DFT results

r2SCAN shifted to the HSE06 gap + spin-orbit coupling gives CdBiBr (#8) a calculated absorption onset relative to the band gap of 0.25 eV, a threshold energy for direct absorption of 10 per micrometer of 1.26 eV, a direct optical absorption coefficient α at λ = 589 nm of 21 per μm and a η_max of an ideal 0.5 μm thick solar cell (direct transitions only) of 12.5 %.
r2SCAN+rVV10 shifted to the HSE06 gap predicts that BiSbS3 (#62) has a calculated absorption onset relative to the band gap of 0.23 eV, a threshold energy for direct absorption of 10 per micrometer of 2.35 eV, a direct optical absorption coefficient α at λ = 589 nm of 1.9 per μm and a η_max of an ideal 0.5 μm thick solar cell (direct transitions only) of 20.3 %.
r2SCAN+U shifted to the HSE06 gap predicts that MoGdBa2O6 (#12) has a calculated absorption onset relative to the band gap of 1.35 eV, a threshold energy for direct absorption of 10 per micrometer of 3.10 eV, a direct optical absorption coefficient α at λ = 589 nm of 0.12 per μm and a η_max of an ideal 0.5 μm thick solar cell (direct transitions only) of 5.5 %.
r2SCAN+U shifted to the HSE06 gap gives MnAg2TeO6 (#146) a calculated absorption onset relative to the band gap of 0.22 eV, a threshold energy for direct absorption of 10 per micrometer of 2.76 eV, a direct optical absorption coefficient α at λ = 589 nm of 0.00 per μm and a η_max of an ideal 0.5 μm thick solar cell (direct transitions only) of 8.1 %.